DFT results

formula & symmetry & case & method & result \\
\hline
triclinic Zr₃Se₂S₄ & P-1, triclinic & (001) biaxial strain, ε = +0.5% & r²SCAN+D3(BJ) & cell parameter a 6.452 angstrom; b lattice parameter 6.452 angstrom; c-axis length 7.009 angstrom; mass per unit volume 4.314 g/cm3; mean NN distance 2.591 angstrom; minimum distance from Se to its nearest neighbors 2.691 angstrom \\
cubic perovskite cadmium zirconate & - & - & DFT-PBEsol & isotropic Poisson ratio (VRH) 0.337; isotropic aggregate VP 6.414 km s⁻¹; polycrystalline shear wave velocity 3.181 km s⁻¹; Debye temperature (elastic) 444.4 K \\